Computed values

Task: estimate the HSE06 result for ordered CdSiAs0.5P1.5 (C2).
Answer: density 4.256 g/cc, mean nearest-neighbor separation 2.345 Å, unit-cell edge length a 12.01 Å, lattice parameter b 5.729 Å, c-axis lattice parameter 5.769 Å and conventional unit cell angle β 118.1 deg

Q: What does PBEsol give for NbLi3Te4 (P-43m)?
A: The volume per atom is 34.6 Å3/atom.

Q: What does r²SCAN+D3(BJ) give for PtTi2S3Se3 (P3m1)?
A: The heat of formation is -1.11 eV atom⁻¹.

Task: estimate the PBEsol result for ordered Cd0.6Hg0.4S0.8Se0.2 (R3m) (remark: without LO-TO splitting).
Answer: highest optical phonon frequency at Γ 287 cm^-1

Q: What does HSEsol give for Sr2LaHfO6 (C2/m)?
A: The volume per atom is 15.2 Å3/atom.

Q: What does LDA give for ordered CuBS0.5Se1.5 (C2)?
A: The heat of formation is -0.24 eV atom⁻¹.

Task: estimate the r2SCAN result for A15 V3Si (-1% uniaxial strain along [110]).
Answer: near-Fermi-level density of states (DOS, window half-width ≈ 0.2 eV) 1.398 states/eV per atom, total energy per atom referenced to zero strain -0.310 meV/atom and stress along the uniaxial loading direction (positive for tension) -0.927 GPa

Task: estimate the MACE-MPA-0 (machine-learned potential) result for SnBa3S4O (R3m).
Answer: volume per atom 30.9 Å3/atom

Task: estimate the PBEsol result for AuRaSeF (P4/nmm) (remark: without LO-TO splitting).
Answer: highest optical phonon frequency at Γ 245 cm^-1

Q: What does MS1 give for PtNiHf6 (Pm-3)?
A: The heat of formation is -0.33 eV atom⁻¹.

Task: estimate the GFN1-xTB (tight binding) result for TlGa3Al2As6 (P3m1) (remark: without LO-TO splitting).
Answer: highest optical phonon frequency at Γ 338 cm^-1

Task: estimate the PBEsol+DMFT result for Zr2VC3 (P-3m1) (on the lattice of Ta2VC3).
Answer: largest lasting magnetic moment of any d shell in the paramagnetic regime 0.138 μ_B, largest instantaneous d-shell moment m_inst 1.707 μ_B and ratio of the quasiparticle effective mass to the band mass 1.104

Task: estimate the LDA (VWN) result for Co5Mn (P-62m) (remark: doubtful: the run may have ended in a false, metastable or unconverged electronic or spin state).
Answer: maximum local spin moment 0.000 μ_B

Q: What does PET-MAD-S 1.6 (machine-learned potential) give for Sn3Pt3LaBa2 (R32)?
A: The volume per atom is 28.1 Å3/atom.

Q: What does MS-B86bl give for Ba2LuZrO6 (C2/m) (remark: doubtful: it includes the strain energy of another functional's geometry)?
A: The heat of formation is -2.93 eV atom⁻¹.

Task: estimate the PBEsol result for Al2BaC2 (P-3m1).
Answer: wavenumber of the lowest-lying optical phonon at the Brillouin zone centre (negative if imaginary) 92.70 cm^-1